DFT results

1. oxygen vacancy with incorporated nitrogen near the interface between amorphous Hf$_{0.5}$Zr$_{0.5}$O$_{2}$ and the amorphous SiO$_{2}$ beneath it, at a depth of 1.2 Å in amorphous Hf$_{0.5}$Zr$_{0.5}$O$_{2}$ from interface 1: r2SCAN meta-GGA (remark: one site in one model; a metastable level in HSE06; the defect moves or rebonds away from this site; includes a wider rearrangement of the stack; the same calculation in HSE06 missed its lab check) transition level above valence band of amorphous Hf0.5Zr0.5O2 (+1/0) 1.11 eV